Within SCAN, Zr2NbAl9 (C2/m) (on the lattice of Ti2NbAl9) is found to have a density of states within about 0.4 eV of the Fermi level of 0.285 states/eV per atom.
Within GGA-PBE, ZnMn2Se4 (Fd-3m, No. 227) is found to have a density of states within about 0.4 eV of the Fermi level of 0.445 states/eV per atom, a spin polarisation near the Fermi level of 60.41 % and a largest spin moment on one atom of 3.767 μB.
TaSiC2 (P3m1, No. 156) was studied in PBE+SOC, where its density of states within about 0.4 eV of the Fermi level equals 0.305 states/eV per atom.
Within GGA-PBEsol, HfNb2TiO8 (Pm, No. 6) (under uniaxial strain of -2.4% in the [100] direction) is found to have a density of states within about 0.4 eV of the Fermi level of 0.462 states/eV per atom, an energy relative to the unstrained cell of 2.658 meV/atom and a uniaxial stress, positive in tension of -2.772 GPa.
Within LDA (VWN), ZrMoIr2Si2 (Pmc21, No. 26) is found to have a density of states within about 0.4 eV of the Fermi level of 0.511 states/eV per atom.
VCo2NiSi2 (Pmn21) was studied in GGA-PBE, where its density of states within about 0.4 eV of the Fermi level equals 0.983 states/eV per atom.
Ag6Cu6Sn3Sb (Pmm2, No. 25) (biaxial ε∥ = -3%, (001) plane) was studied in LDA (remark: doubtful), where its density of states within about 0.4 eV of the Fermi level equals 0.249 states/eV per atom.
copper(II) sulfide (P63mc, No. 186) was studied in AM05, where its density of states within about 0.4 eV of the Fermi level equals 0.748 states/eV per atom.
AgAl5 (Pmmn) (at 1.5 GPa) was studied in LDA, where its density of states within about 0.4 eV of the Fermi level equals 0.393 states/eV per atom.
ZrV4C3 (P63/mmc) (at 5 GPa) was studied in GGA-PBEsol, where its density of states within about 0.4 eV of the Fermi level equals 0.676 states/eV per atom.
Within LAK, RuW2NbO8 (Cmmm, No. 65) (under uniaxial strain of +3% in the [001] direction) (remark: doubtful) is found to have a density of states within about 0.4 eV of the Fermi level of 0.331 states/eV per atom.
NiHgF3 (Pm-3m, No. 221) (antiferromagnetic order between adjacent (111) planes) was studied in GGA-PBEsol (remark: doubtful), where its density of states within about 0.4 eV of the Fermi level equals 0.409 states/eV per atom.
Ba3Mo2O7 (I4/mmm) (on the lattice of Ba3Zr2O7) was studied in LDA, where its density of states within about 0.4 eV of the Fermi level equals 0.391 states/eV per atom.
Fe5CuSe6 (R-3, No. 148) (biaxial ε∥ = +1.5%, (0001) plane) was studied in GGA-PBE, where its density of states within about 0.4 eV of the Fermi level equals 0.974 states/eV per atom, its spin polarisation near the Fermi level equals -35.84 %, its largest spin moment on one atom equals 2.545 μB, its energy relative to the unstrained cell equals 3.150 meV/atom and its mean in-plane stress, positive in tension equals 1.901 GPa.
V13Co3 (P4/mmm, No. 123) was studied in LDA, where its density of states within about 0.4 eV of the Fermi level equals 1.090 states/eV per atom.
Sn2Mo2S7Se (P3m1, No. 156) was studied in LDA, where its density of states within about 0.4 eV of the Fermi level equals 0.207 states/eV per atom.